Simulation summary

HSE06 ΔSCF on r2SCAN+rVV10 geometries predicts that a surface Ge atom (bonded to H and 2 Ge, and to N of the adsorbate; 1.7 Å below the adsorbate-free surface's top heavy atom) beside reacted NF3 (split into F2N (on Ge) and F (on Ge)) on Ge(100)-(2×1):H,OH with one of each on every dimer and all OH along the same edge of the row (at a coverage of 0.78/nm²) (remark: a 3p hole stands in for the 3d one; other products may be lower) has a core-level Ge 3d5/2 binding energy (from the vacuum level of the adsorbate-free surface, calibrated to one measured line) of 34.78 eV and a core-level Ge 3d5/2 binding-energy shift (relative to the substrate's own line) of 0.82 eV.